[harmonic transition-state theory on optB88-vdW//rev-vdW-DF2] the reaction MoONCl* → MoON* + Cl* on Mo/N-terminated β-Mo2N(001) (remark: the same calculation in rev-vdW-DF2 missed its lab check on barriers): decadic logarithm of the forward rate coefficient in s⁻¹ at 200 °C = 6.7, decadic logarithm of the forward rate coefficient in s⁻¹ at 300 °C = 7.7, decadic logarithm of the forward rate coefficient in s⁻¹ at 400 °C = 8.4, lg(k_rev/s⁻¹) at 300 °C, site-normalised, unit coverages = 10.8
[harmonic transition-state theory on rev-vdW-DF2] the reaction AlH(CH3)2* + Ti(CH3)Cl3* → AlH(CH3)2Cl* + Ti(CH3)Cl2* on Al-terminated γ-TiAl(110) (remark: this method missed its lab check on barriers): log10 of the forward rate constant in s⁻¹ at 200 °C, per site at unit coverages = 2.7, log10 of the forward rate constant in s⁻¹ at 300 °C, per site at unit coverages = 4.6, log10 of the forward rate constant in s⁻¹ at 400 °C, per site at unit coverages = 5.9
[harmonic transition-state theory on rev-vdW-DF2] I2_ad → 2 I_ad step on the Si-terminated (112) slab of tetragonal WSi₂ (remark: this method missed its lab check on barriers; the saddle is mainly another motion than the bond's breaking): decadic logarithm of the forward rate coefficient in s⁻¹ at 200 °C = 11.8, decadic logarithm of the forward rate coefficient in s⁻¹ at 300 °C = 11.8, decadic logarithm of the forward rate coefficient in s⁻¹ at 400 °C = 11.9, lg(k_rev/s⁻¹) at 300 °C, site-normalised, unit coverages = -5.8, log10 of the reactive sticking coefficient at 300 °C = 0.0
[harmonic transition-state theory on RPBE//rev-vdW-DF2] reaction Ru(EtCp)(dmpd)* + H* → Ru(EtCp)* + Hdmpd* on Ru(0001) precovered with 10.1 H per nm², 1.59 nm² cell, Hdmpd: 2,4-dimethyl-1,3-pentadiene, dmpd: 2,4-dimethylpentadienyl (remark: the barrier may be too high, as the path starts above the reactants' lowest state; the search may have missed a lower arrangement of the layer; the path may rise further; only an estimate, as no saddle converged; may be too fast, as any rise to the separated fragments isn't counted): log10 of the forward rate constant in s⁻¹ at 200 °C, per site at unit coverages = -0.5, log10 of the forward rate constant in s⁻¹ at 300 °C, per site at unit coverages = 1.9, log10 of the forward rate constant in s⁻¹ at 400 °C, per site at unit coverages = 3.7
[harmonic transition-state theory on optB88-vdW//rev-vdW-DF2] decomposition of surface-bound CH₃OH to surface-bound CH₂OH and H on Rh(111) with 3.0 coadsorbed CH₂CHCH₂ per nm², slab cell with a surface area of 1.01 nm² (remark: the same calculation in rev-vdW-DF2 missed its lab check on clean surfaces' barriers): decadic logarithm of the forward rate coefficient in s⁻¹ at 200 °C = 4.1, decadic logarithm of the forward rate coefficient in s⁻¹ at 300 °C = 5.4, decadic logarithm of the forward rate coefficient in s⁻¹ at 400 °C = 6.3, lg(k_rev/s⁻¹) at 300 °C, site-normalised, unit coverages = 7.2
[harmonic transition-state theory on r2SCAN+rVV10//rev-vdW-DF2] the reaction MoOCl2* → MoOCl* + Cl* on Si-terminated Mo3Si(110) (remark: the same calculation in rev-vdW-DF2 missed its lab check on barriers; the saddle is mainly another motion than the bond's breaking): decadic logarithm of the forward rate coefficient in s⁻¹ at 200 °C = 11.5, decadic logarithm of the forward rate coefficient in s⁻¹ at 300 °C = 11.7, decadic logarithm of the forward rate coefficient in s⁻¹ at 400 °C = 11.9, lg(k_rev/s⁻¹) at 300 °C, site-normalised, unit coverages = 10.3
[harmonic transition-state theory on optB88-vdW//rev-vdW-DF2] the reaction IrO(cod)* → Ir(cod)* + O* on Ir(211), cod: 1,5-cyclooctadiene (remark: the same calculation in rev-vdW-DF2 missed its lab check on barriers): decadic logarithm of the forward rate coefficient in s⁻¹ at 200 °C = 10.8, decadic logarithm of the forward rate coefficient in s⁻¹ at 300 °C = 11.3, decadic logarithm of the forward rate coefficient in s⁻¹ at 400 °C = 11.6, lg(k_rev/s⁻¹) at 300 °C, site-normalised, unit coverages = 3.9
[harmonic transition-state theory on optB88-vdW//rev-vdW-DF2] reaction Ti(N(CH3)2)2* → Ti(N(CH3)2)* + N(CH3)2* on N/Ti-terminated TiN(100) (remark: the same calculation in rev-vdW-DF2 missed its lab check on barriers): decadic logarithm of the forward rate coefficient in s⁻¹ at 200 °C = -9.2, decadic logarithm of the forward rate coefficient in s⁻¹ at 300 °C = -5.4, decadic logarithm of the forward rate coefficient in s⁻¹ at 400 °C = -2.7, lg(k_rev/s⁻¹) at 300 °C, site-normalised, unit coverages = 8.4
[harmonic transition-state theory on rev-vdW-DF2] SiFCH₃(ads) → CH₃(ads) + SiF(ads) on CoSi₂(111) with Si termination (remark: this method missed its lab check on barriers): decadic logarithm of the forward rate coefficient in s⁻¹ at 200 °C = -1.7, decadic logarithm of the forward rate coefficient in s⁻¹ at 300 °C = 0.8, decadic logarithm of the forward rate coefficient in s⁻¹ at 400 °C = 2.5, lg(k_rev/s⁻¹) at 300 °C, site-normalised, unit coverages = 2.6
[harmonic transition-state theory on RPBE//rev-vdW-DF2] reaction Ti(N(CH3)2)2Cl2* → Ti(CH3NCH2)(N(CH3)2)Cl2* + H* on Al-terminated Al3Ti(110): decadic logarithm of the forward rate coefficient in s⁻¹ at 200 °C = -3.2, decadic logarithm of the forward rate coefficient in s⁻¹ at 300 °C = -0.3, decadic logarithm of the forward rate coefficient in s⁻¹ at 400 °C = 1.7, lg(k_rev/s⁻¹) at 300 °C, site-normalised, unit coverages = 3.9, log10 of the reactive sticking coefficient at 300 °C = -21.3
[harmonic transition-state theory on r2SCAN+rVV10//rev-vdW-DF2] surface reaction SiI₃CH₂CHCH₂_ads → SiI₂CH₂CHCH₂_ads + I_ads on CoSi(100), Co/Si termination (remark: the same calculation in rev-vdW-DF2 missed its lab check on barriers; the slab's lower magnetic state isn't used): decadic logarithm of the forward rate coefficient in s⁻¹ at 200 °C = 9.8, decadic logarithm of the forward rate coefficient in s⁻¹ at 300 °C = 10.3, decadic logarithm of the forward rate coefficient in s⁻¹ at 400 °C = 10.6, log10 of the reactive sticking coefficient at 300 °C = 0.0
[harmonic transition-state theory on rev-vdW-DF2] reaction MoH2Cp2* → MoH2(Cp)* + (Cp)* on Mo(110) precovered with 4.6 NH per nm², slab cell with a surface area of 1.75 nm² (remark: this method missed its lab check on clean surfaces' barriers; may be too fast, as any rise to the separated fragments isn't counted): decadic logarithm of the forward rate coefficient in s⁻¹ at 200 °C = 10.0, decadic logarithm of the forward rate coefficient in s⁻¹ at 300 °C = 10.5, decadic logarithm of the forward rate coefficient in s⁻¹ at 400 °C = 10.9, log10 of the probability of reaction per impinging gas molecule at 300 °C, provided the layer does not block it = 0.0
[harmonic transition-state theory on RPBE//rev-vdW-DF2] scission of surface-bound Al(C₂H₅)Br₂ into surface-bound AlBr₂ and C₂H₅ on the Al/Sc termination of Al₃Sc(111): decadic logarithm of the forward rate coefficient in s⁻¹ at 200 °C = 1.1, decadic logarithm of the forward rate coefficient in s⁻¹ at 300 °C = 2.9, decadic logarithm of the forward rate coefficient in s⁻¹ at 400 °C = 4.3, lg(k_rev/s⁻¹) at 300 °C, site-normalised, unit coverages = 6.5, log10 of the reactive sticking coefficient at 300 °C = -7.0
[harmonic transition-state theory on optB88-vdW//rev-vdW-DF2] splitting of Co(CH₂CHCH)(CO)₃* into co-products Co(CO)₃* and CH₂CHCH* on the (0001) face of cobalt (remark: the same calculation in rev-vdW-DF2 missed its lab check on barriers; the saddle is mainly another motion than the bond's breaking): decadic logarithm of the forward rate coefficient in s⁻¹ at 200 °C = 10.9, decadic logarithm of the forward rate coefficient in s⁻¹ at 300 °C = 11.4, decadic logarithm of the forward rate coefficient in s⁻¹ at 400 °C = 11.7
[harmonic transition-state theory on rev-vdW-DF2] reaction Rh(acac)(CO)* → Rh(acac)* + CO* on Si-terminated MnP-type RhSi(011) (axes b < a < c), acac: acetylacetonate (remark: this method missed its lab check on barriers): decadic logarithm of the forward rate coefficient in s⁻¹ at 200 °C = 1.9, decadic logarithm of the forward rate coefficient in s⁻¹ at 300 °C = 3.7, decadic logarithm of the forward rate coefficient in s⁻¹ at 400 °C = 4.9, lg(k_rev/s⁻¹) at 300 °C, site-normalised, unit coverages = 4.8
[harmonic transition-state theory on optB88-vdW//rev-vdW-DF2] the reaction Si(CH3)(OC(CH3)(CHC(CH3)(O)))* → acac* + SiCH3* on Ni(111), acac: acetylacetonate (remark: the same calculation in rev-vdW-DF2 missed its lab check on barriers; the saddle has no imaginary mode on a rigid slab): decadic logarithm of the forward rate coefficient in s⁻¹ at 200 °C = 5.2, decadic logarithm of the forward rate coefficient in s⁻¹ at 300 °C = 6.5, decadic logarithm of the forward rate coefficient in s⁻¹ at 400 °C = 7.4, lg(k_rev/s⁻¹) at 300 °C, site-normalised, unit coverages = 9.2
[harmonic transition-state theory on optB88-vdW//rev-vdW-DF2] *AlH(CH₃)₂Cl + *Rh(CO)₂ → *Al(CH₃)₂Cl + *RhH(CO)₂ on the mixed Al/Rh-terminated RhAl(110) surface (remark: the same calculation in rev-vdW-DF2 missed its lab check on barriers; a bond is so stretched that an adsorbate may be little more than its pieces; the saddle has no imaginary mode on a rigid slab; the barrier may be far too high, as the path may not begin at the reactant's lowest pose): log10 of the forward rate constant in s⁻¹ at 200 °C, per site at unit coverages = 3.3, log10 of the forward rate constant in s⁻¹ at 300 °C, per site at unit coverages = 4.9, log10 of the forward rate constant in s⁻¹ at 400 °C, per site at unit coverages = 6.0
[harmonic transition-state theory on rev-vdW-DF2] H₂_ads + O_ads -> OH_ads + H_ads on t-MoSi₂(112) (Si-terminated) (remark: this method missed its lab check on barriers; the surface itself rearranges): log10 of the forward rate constant in s⁻¹ at 200 °C, per site at unit coverages = 1.9, log10 of the forward rate constant in s⁻¹ at 300 °C, per site at unit coverages = 3.2, log10 of the forward rate constant in s⁻¹ at 400 °C, per site at unit coverages = 4.1, lg(k_rev/s⁻¹) at 300 °C, site-normalised, unit coverages = -1.3
[harmonic transition-state theory on optB88-vdW//rev-vdW-DF2] the reaction SiClCH2CHCH2* → SiCH2CHCH2* + Cl* on Ni-terminated δ-Ni2Si(100) (axes b < a < c) (remark: the same calculation in rev-vdW-DF2 missed its lab check on barriers): decadic logarithm of the forward rate coefficient in s⁻¹ at 200 °C = 9.1, decadic logarithm of the forward rate coefficient in s⁻¹ at 300 °C = 9.8, decadic logarithm of the forward rate coefficient in s⁻¹ at 400 °C = 10.2, lg(k_rev/s⁻¹) at 300 °C, site-normalised, unit coverages = 8.2
[harmonic transition-state theory on RPBE//rev-vdW-DF2] CH₃NCH* dissociation to CH₃NC* + H* at the (111) surface of copper: decadic logarithm of the forward rate coefficient in s⁻¹ at 200 °C = 7.1, decadic logarithm of the forward rate coefficient in s⁻¹ at 300 °C = 8.3, decadic logarithm of the forward rate coefficient in s⁻¹ at 400 °C = 9.2, lg(k_rev/s⁻¹) at 300 °C, site-normalised, unit coverages = 5.7
[harmonic transition-state theory on r2SCAN+rVV10//rev-vdW-DF2] reaction Hf(N(CH3)2)2(NH)* → Hf(N(CH3)2)2* + NH* on Hf/N-terminated HfN(100) (remark: the same calculation in rev-vdW-DF2 missed its lab check on barriers; the program warned about an electronic state): decadic logarithm of the forward rate coefficient in s⁻¹ at 200 °C = -9.5, decadic logarithm of the forward rate coefficient in s⁻¹ at 300 °C = -5.5, decadic logarithm of the forward rate coefficient in s⁻¹ at 400 °C = -2.7, lg(k_rev/s⁻¹) at 300 °C, site-normalised, unit coverages = 7.3
[harmonic transition-state theory on r2SCAN+rVV10//rev-vdW-DF2] loss of one H atom from adsorbed N(CH₃)₂ to the surface, forming CH₃NCH₂* and H*, on Si-terminated NiSi₂(111) (remark: the same calculation in rev-vdW-DF2 missed its lab check on barriers): decadic logarithm of the forward rate coefficient in s⁻¹ at 200 °C = 3.2, decadic logarithm of the forward rate coefficient in s⁻¹ at 300 °C = 4.8, decadic logarithm of the forward rate coefficient in s⁻¹ at 400 °C = 6.0, lg(k_rev/s⁻¹) at 300 °C, site-normalised, unit coverages = 9.5
[harmonic transition-state theory on rev-vdW-DF2] reaction W((CH3)3CN)2(N(CH3)2)* → W((CH3)3CN)(N(CH3)2)* + (CH3)3CN* on W(110) (remark: this method missed its lab check on barriers): decadic logarithm of the forward rate coefficient in s⁻¹ at 200 °C = 2.3, decadic logarithm of the forward rate coefficient in s⁻¹ at 300 °C = 4.1, decadic logarithm of the forward rate coefficient in s⁻¹ at 400 °C = 5.3, lg(k_rev/s⁻¹) at 300 °C, site-normalised, unit coverages = -7.3
[harmonic transition-state theory on rev-vdW-DF2] scission of surface-bound CCCCC into surface-bound CCC and C2 on the Al/Ir termination of IrAl(110) (remark: this method missed its lab check on barriers): decadic logarithm of the forward rate coefficient in s⁻¹ at 200 °C = -0.5, decadic logarithm of the forward rate coefficient in s⁻¹ at 300 °C = 1.7, decadic logarithm of the forward rate coefficient in s⁻¹ at 400 °C = 3.2, lg(k_rev/s⁻¹) at 300 °C, site-normalised, unit coverages = 1.6